## Cs2SrV4O12 [P4/mmm, tetragonal]
TPSS results
directional harmonic mean hole mass ⟨1/mh*⟩⁻¹: 2.815 m_0